First-principles data

Compound & Symmetry & Case & Method & Remark & Result \\
\hline
Hf1 O4 Zr1 & Pc & H–La complex (H$_{i}$–La$_{Hf}$), polar o-phase, (001) planes stacked Hf/Zr/Hf/Zr, q = +1, spin state S = 1/2, local symmetry ~C1 & PBEsol on HSE06 geometries & a lower, rearranged state exists & total spin-up minus spin-down population of the H atoms 0.00 electrons; total spin-up minus spin-down population of the Hf atoms -0.01 electrons; total spin-up minus spin-down population of the La atoms 0.04 electrons; total spin-up minus spin-down population of the O atoms 0.98 electrons; total spin-up minus spin-down population of the Zr atoms 0.00 electrons \\
MgO & Fm-3m & Sc on Mg's site next to interstitial H, charge +1, spin 1/2, about C3v symmetry & PBEsol on HSE06 geometries & this charge is never the stable one & total spin-up minus spin-down population of the H atoms 0.40 electrons; total spin-up minus spin-down population of the Mg atoms 0.03 electrons; total spin-up minus spin-down population of the O atoms 0.49 electrons; total spin-up minus spin-down population of the Sc atoms 0.07 electrons \\